{"compound": "a-Ti-Ta-Ge-O (cation ratio Ti:Ta:Ge = 77:12:11)", "method": "r2SCAN", "remark": "a learned potential made the glass", "static relative permittivity": 23.8}
{"compound": "a-Se-Ge-Te (10 at.% Ge and 5 at.% Te, balance Se)", "method": "r2SCAN", "remark": "a learned potential made the glass", "static relative permittivity": 9.01}
{"compound": "amorphous tantalum aluminum titanium oxide (Ta0.73Al0.21Ti0.06O2.26)", "method": "r2SCAN", "remark": "a learned potential made the glass", "static relative permittivity": 14.5}
{"compound": "a-Hf34.9Mg5.2O30N30", "method": "r2SCAN", "remark": "a learned potential made the glass", "static relative permittivity": 22.7}
{"compound": "amorphous Al37Hf35La28 oxynitride with 49% N", "method": "r2SCAN", "remark": "a learned potential made the glass", "static relative permittivity": 18.5}
{"compound": "amorphous Si58Al42 oxynitride with 24% N", "method": "r2SCAN", "remark": "a learned potential made the glass", "static relative permittivity": 6.47}
{"compound": "a-Te-Ge-As-Sb (30 at.% Ge, 27 at.% As and 9 at.% Sb, balance Te)", "method": "r2SCAN", "remark": "a learned potential made the glass", "static relative permittivity": 22.2}
{"compound": "amorphous Zn78Sn14Ga8 oxide", "method": "r2SCAN", "remark": "a learned potential made the glass", "static relative permittivity": 14.1}
{"compound": "amorphous indium zinc zirconium germanium oxide (In0.52Zn0.25Zr0.13Ge0.1O1.49)", "method": "r2SCAN", "remark": "a learned potential made the glass", "static relative permittivity": 16.3}
{"compound": "amorphous La51Al49 oxynitride with 47% N", "method": "r2SCAN", "remark": "a learned potential made the glass", "static relative permittivity": 21.2}
{"compound": "a-Te-Ge-Si (32 at.% Ge and 10 at.% Si, balance Te)", "method": "r2SCAN", "remark": "a learned potential made the glass", "static relative permittivity": 21.3}
{"compound": "amorphous Si93Al7 oxynitride with 61% N", "method": "r2SCAN", "remark": "a learned potential made the glass", "static relative permittivity": 7.43}
{"compound": "amorphous aluminum magnesium lanthanum niobium oxide (Al0.58Mg0.23La0.14Nb0.05O1.435)", "method": "r2SCAN", "remark": "a learned potential made the glass", "static relative permittivity": 12.2}
{"compound": "amorphous Hf58La21Si21 oxide", "method": "r2SCAN", "remark": "a learned potential made the glass", "static relative permittivity": 17.5}
{"compound": "a-Si19.8Al19O47.1N14.1", "method": "r2SCAN", "remark": "a learned potential made the glass", "static relative permittivity": 7.32}
{"compound": "a-(Zr0.69Si0.26Hf0.05)O2", "method": "r2SCAN", "remark": "a learned potential made the glass", "static relative permittivity": 16.2}
{"compound": "amorphous In48Ga28Zn24 oxide", "method": "r2SCAN", "remark": "a learned potential made the glass", "static relative permittivity": 15.3}
{"compound": "a-Hf21.4Y8.3Zr4Si2.5O54.9N8.9", "method": "r2SCAN", "remark": "a learned potential made the glass", "static relative permittivity": 19.3}
{"compound": "amorphous silicon zirconium aluminum oxide (Si0.69Zr0.16Al0.15O1.925)", "method": "r2SCAN", "remark": "a learned potential made the glass", "static relative permittivity": 5.92}
{"compound": "a-Hf27.5Si5.4Zr2.9O50.2N14.1", "method": "r2SCAN", "remark": "a learned potential made the glass", "static relative permittivity": 17.3}
{"compound": "a-Al21.2Si10B8.8O50.5N9.6", "method": "r2SCAN", "remark": "a learned potential made the glass", "static relative permittivity": 6.83}
{"compound": "amorphous tin silicon aluminum zirconium oxide (Sn0.5Si0.23Al0.22Zr0.05O1.89)", "method": "r2SCAN", "remark": "a learned potential made the glass", "static relative permittivity": 10.9}
{"compound": "amorphous Ge36Sb17Te32S15", "method": "r2SCAN", "remark": "a learned potential made the glass", "static relative permittivity": 36.5}
{"compound": "amorphous Al51Si29Ca20 oxide", "method": "r2SCAN", "remark": "a learned potential made the glass", "static relative permittivity": 7.75}
{"compound": "a-La-Zr-Y-O (cation ratio La:Zr:Y = 53:24:23)", "method": "r2SCAN", "remark": "a learned potential made the glass", "static relative permittivity": 26.5}
{"compound": "amorphous hafnium yttrium silicon strontium oxide (Hf0.34Y0.27Si0.21Sr0.18O1.685)", "method": "r2SCAN", "remark": "a learned potential made the glass", "static relative permittivity": 14.7}
{"compound": "amorphous zirconium niobium lanthanum oxide (Zr0.52Nb0.33La0.15O2.09)", "method": "r2SCAN", "remark": "a learned potential made the glass", "static relative permittivity": 23.3}
{"compound": "amorphous In38Sn24Al21Zr17 oxide", "method": "r2SCAN", "remark": "a learned potential made the glass", "static relative permittivity": 15.6}
{"compound": "a-Si35.3Zr2.7O34.1N27.9", "method": "r2SCAN", "remark": "a learned potential made the glass", "static relative permittivity": 7.08}
{"compound": "amorphous Ga39Zn39In22 oxide", "method": "r2SCAN", "remark": "a learned potential made the glass", "static relative permittivity": 12.8}
{"compound": "amorphous Zr50La38Si12 oxide", "method": "r2SCAN", "remark": "a learned potential made the glass", "static relative permittivity": 21.6}
{"compound": "a-Ti-Ta-Hf-Zr-O (cation ratio Ti:Ta:Hf:Zr = 76:9:8:7)", "method": "r2SCAN", "remark": "a learned potential made the glass", "static relative permittivity": 27.6}